r²SCAN+rVV10 predicts that Ruddlesden-Popper Sr3Ti2O7 ((001) film at +3% biaxial strain, space group Cmc21) (remark: not checked against measurements) has a strain energy with respect to the stress-free structure of 218.5 meV per formula unit and an average in-plane normal stress (positive in tension) of 6.2 GPa.
ωB97M-V//ωB97X-D3(BJ) gives gaseous InH3(OH2) (name: aquatrihydridoindium) a cation relaxation energy, E(relaxed) − E(at neutral geometry), for a cation in loosely bound fragments of -1.11 eV.